## 4H-CSi, magnesium incorporated on the silicon sublattice next to boron incorporated on the silicon sublattice, 4H polytype, charge -2, C1 symmetry, local vibrational mode: the highest of 3, mostly of atoms other than the defect's B, in a phonon gap
r2SCAN meta-GGA results
squared amplitude of the normalized mass-weighted eigenvector on a C atom 1.76 Å from the defect B: 0.27
squared amplitude of the normalized mass-weighted eigenvector on a C atom 1.77 Å from the defect B: 0.23
squared amplitude of the normalized mass-weighted eigenvector on a C atom 1.80 Å from the defect B: 0.07
fractional contribution of the defect's boron atom to the kinetic energy of the mode: 0.07